With HSE06, we obtain for the point defect Na_Al in α-Al2O3 (charge -1, spin 1/2, about C1 symmetry, nucleus: Al with 6 O at 1.78 to 2.03 Å, 1.96 Å from the atom with the most spin) a net spin within the atom's Voronoi cell of -0.007 electrons, a l = 0 projected spin population in the atom's PAW sphere of -0.002 electrons, a p-projected spin magnetization within the atom's PAW sphere of -0.003 electrons and an integrated d spin density inside the atomic PAW sphere of -0.002 electrons.